Task: estimate the r2SCAN+rVV10 result for C2H6 adsorbed on bare Mo(110) (coverage 0.89 per nm², intact).
Answer: shortest bond from adsorbate H to surface Mo 2.39 Å, maximum adsorption-induced C–H bond length change 0.017 Å and largest change in carbon-carbon bond length on adsorption -0.007 Å